First-principles data

* am-InGaZnO₄, O atom (of a hydroxyl; neighbours Ga at 2.08 Å (which has 5 O), Zn at 2.11 Å (4 O), In at 2.19 Å (5 O); H at 0.973 Å; 0.97 Å from the defect) at an O vacancy holding two H (charge +2; as one H on metal and a hydroxyl; the missing O was bonded to 2 In and 1 Ga; nearest metals Ga at 1.8 Å, In at 2.1 Å, In at 3.0 Å, Ga at 3.7 Å and Ga at 3.7 Å): LAK on r²SCAN geometries (remark: such values missed their lab check; a learned potential made the glass) C_Q (e²qQ/h) of ¹⁷O -6.19 MHz, electric-field-gradient (EFG) asymmetry η 0.43